Simulation summary

amorphous In2O3, O atom (of a hydroxyl; neighbours In at 2.19 Å (which has 5 O), In at 2.34 Å (6 O), In at 2.37 Å (6 O); H at 0.992 Å; 0.99 Å from the defect) at interstitial H (charge -1; as a hydroxyl; nearest metals In at 2.6 Å, In at 2.7 Å, In at 3.0 Å, In at 3.2 Å and In at 3.2 Å)
functional: r²SCAN ΔSCF
remark: a learned potential made the glass; it may ionize in a larger cell; metals trap two of the electrons, and in HSE06 such forms are almost never as stable as charge +1; includes a lasting rearrangement of the glass; without the cell's charged background, about 0.2 eV higher per unit of positive charge
O 1s core-level binding energy shift relative to the O average in the defect-free film: 1.56 eV

amorphous Si3N4 with 4.3 NH2 and 4.3 NH per nm², reaction N-H* + Ru(EtCp)2 → N-Ru(EtCp)* + EtCpH (Ru(EtCp)2 = bis(ethylcyclopentadienyl)ruthenium) at a full inhibitor layer of pivalic acid (bound by tBuCOOH + NH2* → C5H9O2* + NH3; 3.4 per nm²), less one molecule per cell,, 1.16 nm² cell, gas at 10 Pa
functional: transition-state theory on rev-vdW-DF2//r²SCAN+rVV10
remark: not checked against measurements; a higher saddle may lie on the way; its edge-sharing tetrahedra may be unusually reactive; one patch of a glass that a learned potential made; the slab has a lower form; with estimated vibrations
Arrhenius E_a of the reaction from the adsorbed state at 250 °C: 4.06 eV
log10[k(250 °C)/s⁻¹] for the adsorbed precursor state reacting: -26.1
log10 of the reverse rate constant in s⁻¹ at 250 °C: 8.9
log10 of the reaction probability at 250 °C: -38.4

antipolar orthorhombic (Pbca) Hf0.5Zr0.5O2 with Gd on 6.25% of the cation sites and compensating vacancies on 1.56% of the O sites, clamped to the polar phase's (111) plane at +1% biaxial strain, in its own lowest orientation, one quasi-random Hf15Zr15Gd2O63 cell
functional: r²SCAN+rVV10
remark: not checked against measurements
pseudocubic short-axis length: 5.059 angstrom
length of the middle pseudocubic axis: 5.115 angstrom
longest pseudocubic lattice parameter: 5.276 angstrom

gaseous MoBr2(CO)4⁺, cation of: dibromotetracarbonylmolybdenum
functional: ωB97M-V//ωB97X-D3(BJ)
spin multiplicity of the lowest electronic state: 2

F on O's site in amorphous In-Ga-Zn oxide (In:Ga:Zn = 2:3:1), at an O site originally bonded to Ga at 1.83 Å, In at 2.01 Å, In at 2.33 Å
functional: HSE06 (relaxed in HSE06)
remark: a learned potential made the glass; not checked against measurements; one site in one model; the ion has left its site, so it's more like an interstitial near a neutral vacancy
transition level ε(+/-) measured down from the CBM: 0.05 eV

β-Ga2O3 (C2/m) with La on 8.33% of the Ga sites (3.2×10²¹ cm⁻³), periodic array of neutral dopants, site beside 6 O, at the undoped r2SCAN lattice, no spin-orbit coupling
functional: r2SCAN
remark: the same calculation in HSE06 missed its lab check; other states lie between the host-like edges
calculated shift in bandgap energy from the undoped to the doped crystal (host-like band edges): 0.386 eV

reactant complex of the gas-phase ligand exchange MoO2F2 + SiH3N(CH3)2 → MoO2(N(CH3)2)F + SiH3F, total electron spin 0
functional: r²SCAN-D4//ωB97X-D3(BJ)
remark: not checked against measurements
H − H(separated reactants) at 298 K: -82.2 kJ/mol

indium zinc oxide (amorphous, 1 In per 1 Zn), O atom (bonded to 2 In and 1 Zn at 1.98 to 2.09 Å), non-defective cell, melt-quench realization 2
functional: HSE06 on r²SCAN geometries
remark: such values missed their lab check; a learned potential made the glass
¹⁷O C_Q: 5.61 MHz

ZnO (zinc oxide), point defect Pt_Zn, charge +1, spin 1/2, about Cs symmetry, nucleus: Zn with 4 O at 1.95 to 2.03 Å, 3.07 Å from the atom with the most spin
functional: DD-PBE0 on HSE06 geometries
remark: rough, as it's sensitive to the k-mesh; the isotropic part lacks core polarization
isotropic hyperfine coupling constant of ⁶⁷Zn: -5.09 MHz
⁶⁷Zn dipolar hyperfine coupling T (A∥ = a_iso + 2T): 0.17 MHz

polar o-HfO2 with 3.12% of the cations replaced by Mg and 1.56% of the O sites left vacant as compensation, Hf31MgO63 SQS (one configuration), (111) film strained biaxially by 0%, collective polarization reversal, o-t-o path
functional: LDA
remark: not checked against measurements; the tetragonal structure is distorted
polarization reversal barrier: 62.7 meV per formula unit
reaction energy of polarization switching, E_final − E_initial, without dopant rearrangement: 9.1 meV per formula unit
switched charge density along c divided by two (P_s): 52.6 μC/cm²

vapor-phase Ni(CO)3(N2) splitting into neutral Ni(CO)2(N2) and CO fragments
functional: B2GP-PLYP-D3(BJ)//ωB97X-D3(BJ)
remark: not checked against measurements
bond dissociation energy D_0: 1.51 eV

the gas-phase dissociation GaMe2(nBu)⁺ → GaMe2 + nBu⁺ (rearranged)
functional: ωB97M-V//ωB97X-D3(BJ)
remark: not checked against measurements
fragmentation energy at 0 K: 2.05 eV